the reaction Al(CH3)2Cl* → Al(CH3)2* + Cl* on Al-terminated Al3Ta(110) precovered with 17.2 Al per nm², 1.4 nm² cell by rev-vdW-DF2 (remark: this method missed its lab check on clean surfaces' barriers; the clean surface was searched harder than the layer; the clean surface's value is doubtful) -> energy of the transition state less that on the clean surface, both relative to the gas 0.20 eV